DFT results

With hybrid DFT (HSE06), we obtain for Fe2Sb3 (R-3c, #167) a net moment of 0.65 μB/atom. With DFT (LDA), we obtain for FeCuSb2Te2 (Pmc2_1, #26) (remark: not the ground state) a net moment of 0.39 μB/atom. Calculations on a (100)-oriented surface of U2Co2Al (P4/mbm, #127) (3.5 Å thick layer) with DFT (r2SCAN) (remark: doubtful) yield a net moment of 1.02 μB/atom. Calculations on corundum-type V2O3 (R-3c, #167) with DFT (LDA) yield a net moment of 0.45 μB/atom. With optB88-vdW, we obtain for a (110) film of YSc2Cu (about 8 Å thick (on the ordered crystal's own axes), with Hf for the outermost Sc) a net moment of 0.01 μB/atom. Calculations on the (001) surface of EuIrSn2 (Cmcm) (3.7 Å film) with DFT-PBEsol yield a net moment of 1.76 μB/atom. With DFT (LDA), we obtain for a (11-20)-oriented surface of SrCoNi2 (R-3m, #166) (6.0 Å thick layer) a net moment of 0.58 μB/atom. With HSE06+D3(BJ), we obtain for HfTi3Br10I2 (Cm, #8) (remark: doubtful) a net moment of 0.12 μB/atom. With DFT (r2SCAN), we obtain for a (11-20)-oriented surface of CoNi3Cu3 (R3m, #160) (4.9 Å thick layer) a net moment of 0.61 μB/atom. Calculations on a sheet of LiCrBr4 (P2/m) (2 layers) with DFT (r2SCAN) yield a net moment of 0.50 μB/atom. With DFT (r2SCAN), we obtain for a (110) film of Cr4Al (about 9 Å thick ({310} on the underlying cubic axes), with Mn for the outermost Cr) (remark: doubtful) a net moment of 0.34 μB/atom. Calculations on Co2Pt3Ni4 (C2/m) with hybrid DFT (HSE06) yield a net moment of 0.99 μB/atom.